First-principles data

Within r2SCAN+D3(BJ)-ATM, HfMoV4 (F-43m) is found to have a volume of 15 Å³ per atom.

Within SG4, strontium thioaluminate (SrAl2S4) (I422, no. 97) is found to have a CBM effective mass of 0.46 mₑ.

Within vdW-DF-C09, CrTi4 (I4/m, no. 87) is found to have a density of states N(E) averaged over approximately EF ± 0.2 eV of 1.396 states/eV per atom.

La2Al2Se3S (Cm) was studied in HSE06, where its calculated bandgap energy equals 0.7 eV.

Mn (R-3m) was studied in LDA, where its density of states N(E) averaged over approximately EF ± 0.2 eV equals 1.344 states/eV per atom and its mean carrier speed at the Fermi energy equals 3.062 10⁵ m/s.

Hf2TaNbC4 (P2/m) (on the lattice of Ti2TaNbC4) was studied in HSE06, where its calculated bandgap energy equals 0.0 eV.

Within SevenNet-0 (machine-learned potential), BaScB2O6 (R-3) is found to have a GH of 25.05 GPa, a Hill-averaged Young's modulus of 67.03 GPa, an elastic tensor component C11 of 141.9 GPa, an elastic tensor component C12 of 61.81 GPa, an elastic tensor component C13 of 48.05 GPa and an elastic tensor component C33 of 69.74 GPa.

GaNi4Fe3 (P4/mmm, no. 123) was studied in SevenNet-0 (machine-learned potential), where its GH equals 43.06 GPa, its Hill-averaged Young's modulus equals 118.5 GPa, its elastic tensor component C11 equals 178.6 GPa, its elastic tensor component C12 equals 143.1 GPa, its elastic tensor component C13 equals 145.4 GPa and its elastic tensor component C33 equals 205.3 GPa.

Ga2STe2 (Cc, no. 9) was studied in r2SCAN, where its static εr equals 11.

Within r2SCAN+D3(BJ), ScBr2I (C2/m, no. 12) (at a pressure of 2 GPa) is found to have a lowest optical-branch frequency at the BZ center (negative for an imaginary mode) of 51.11 1/cm.

Within r2SCAN, ordered CoSi0.5Ge1.5 (Pn-3m, no. 224) is found to have a volume of 14 Å³ per atom.

Within PET-OMat-S (machine-learned potential), V2CSb (P63/mmc, no. 194) is found to have a GH of 60.44 GPa, a Hill-averaged Young's modulus of 159.5 GPa, an elastic tensor component C11 of 237.0 GPa, an elastic tensor component C12 of 114.2 GPa, an elastic tensor component C13 of 105.0 GPa and an elastic tensor component C33 of 204.6 GPa.